Simulation summary

formula; symmetry; functional; result
KRh(SeO4)2; R-3; r²SCAN; "mean Bader charge (K) 0.91 e; mean Bader charge (Rh) 1.55 e; mean Bader charge (Se) 2.90 e; mean Bader charge (O) -1.03 e"
SrMnAl3; Pm-3m; r²SCAN; "mean Bader charge (Sr) 1.30 e; mean Bader charge (Mn) -3.53 e; mean Bader charge (Al) 0.74 e"
MgWRh6; P4/mmm; r²SCAN; "mean Bader charge (Mg) 1.61 e; mean Bader charge (W) 1.16 e; mean Bader charge (Rh) -0.46 e"
NbFe4Ga; F-43m; r²SCAN; "mean Bader charge (Nb) 0.98 e; mean Bader charge (Fe) -0.24 e; mean Bader charge (Ga) 0.00 e"
Ti3Cu; P4/mmm; r²SCAN; "mean Bader charge (Ti) 0.40 e; mean Bader charge (Cu) -1.19 e"
Sc3SnB; Pm-3m; r²SCAN; "mean Bader charge (Sc) 1.52 e; mean Bader charge (Sn) -2.08 e; mean Bader charge (B) -2.48 e"
KTlMnCl4; P2_1/m; r²SCAN+U+rVV10; "mean Bader charge (K) 0.86 e; mean Bader charge (Tl) 0.78 e; mean Bader charge (Mn) 1.37 e; mean Bader charge (Cl) -0.75 e"
CuC10N2H8Cl4; P-1; r²SCAN+rVV10; "mean Bader charge (N) -1.32 e; mean Bader charge (H) 0.12 e; mean Bader charge (Cu) 1.06 e; mean Bader charge (C) 0.23 e; mean Bader charge (Cl) -0.44 e"